First-principles data

With DD-r2SCAN, we obtain for the C–Si complex (Cᵢ–Si_C) in C in Fd3̄m (ground-state structure at each charge state q) a relaxation volume of the defect with charge -2, electron chemical potential at the VBM of 19.2 Å³, a trace of the relaxation volume tensor for q = -2, EF at the CBM of 17.5 Å³, a lowest (most negative or least positive) strain derivative of the formation energy among defect orientations, (001) biaxial tension, charge state -2, Fermi level at the valence band maximum of -1261 meV/%, a maximum dE_f/dε over defect orientations for biaxial tensile strain in the (001) plane, q = -2, EF at the VBM of -495 meV/%, a rate of change of the formation energy with uniaxial-stress tensile strain along [110], q = -2, Fermi energy at the valence band edge, lowest value over orientations of -703 meV/% and a max ∂E_form/∂ε for [110] uniaxial stress, tension positive, maximum taken over orientations, charge state q = -2, εF = VBM of -196 meV/%.

With r2SCAN, we obtain for the Zr–N complex (ZrAl–NO) in alpha-Al₂O₃ in R3̄c (ground-state structure at each charge state q) (remark: not checked against measurements) a relaxation volume in charge state 0 of 12.3 Å³, a strain derivative of the formation energy in charge state 0 under tensile biaxial strain in the (001) plane of -349 meV/%, a strain derivative of the defect formation energy for uniaxial stress along [100] (tensile strain positive), charge state 0, minimum over defect orientations of -127 meV/% and a strain derivative of the defect formation energy for uniaxial stress along [100] (tensile strain positive), charge state 0, maximum over defect orientations of -117 meV/%.

With HSE06, we obtain for Cl on O's site next to Ta on Zr's site in monoclinic ZrO2 in P21/c (in its lowest form at each charge) (remark: not checked against measurements) a relaxation volume of the defect with charge +1, electron chemical potential at the VBM of 2.3 Å³ and a trace of the relaxation volume tensor for q = +1, EF at the CBM of 1.8 Å³.

With PBEsol, we obtain for Cr in an interstitial position (Crᵢ) in zinc-blende GaAs (in the lowest-energy configuration along its migration path) (remark: the same calculation in r2SCAN missed its lab check) a relaxation volume of the defect with charge +1, electron chemical potential at the VBM of 12.0 Å³ and a trace of the relaxation volume tensor for q = +1, EF at the CBM of 29.1 Å³.

Calculations on the Sc–N complex (ScHf–NO) in monoclinic HfO₂ (ground-state structure at each charge state q) with DD-r2SCAN (remark: the spin is unsure; not checked against measurements) yield a relaxation volume of the defect with charge +2, electron chemical potential at the VBM of 0.9 Å³, a trace of the relaxation volume tensor for q = +2, EF at the CBM of 3.4 Å³, a linear strain dependence of the formation energy under in-plane biaxial tension on (001), defect charge +2, Fermi level pinned at the valence band edge of -26 meV/% and a slope of defect formation energy vs. tensile strain, uniaxial stress along [100], charge +2, Fermi level at the valence band edge of -18 meV/%.

With HSE06, we obtain for Hf on Al's site next to Sr on La's site in rhombohedral LaAlO3 in R-3c (in its lowest form at each charge) (remark: rough, as the host's stress is far from linear; not checked against measurements) a relaxation volume of the defect with charge +2, electron chemical potential at the VBM of 17.8 Å³ and a trace of the relaxation volume tensor for q = +2, EF at the CBM of 14.8 Å³.

Calculations on the vacancy–F complex (VO–FO) in hexagonal La₂O₃ in P3̄m1 (ground-state structure at each charge state q) with r2SCAN (remark: not checked against measurements) yield a relaxation volume of the defect with charge -1, electron chemical potential at the VBM of 4.9 Å³ and a trace of the relaxation volume tensor for q = -1, EF at the CBM of 4.6 Å³.

Calculations on the S–Pt complex (SSi–PtSi) in diamond cubic Si in Fd3̄m (ground-state structure at each charge state q) with r2SCAN yield a relaxation volume of the defect with charge +2, electron chemical potential at the VBM of -3.2 Å³, a trace of the relaxation volume tensor for q = +2, EF at the CBM of -8.8 Å³, a linear strain dependence of the formation energy under in-plane biaxial tension on (001), defect charge +2, Fermi level pinned at the valence band edge of 24 meV/%, a rate of change of the formation energy with uniaxial-stress tensile strain along [110], q = +2, Fermi energy at the valence band edge, lowest value over orientations of -52 meV/% and a max ∂E_form/∂ε for [110] uniaxial stress, tension positive, maximum taken over orientations, charge state q = +2, εF = VBM of 74 meV/%.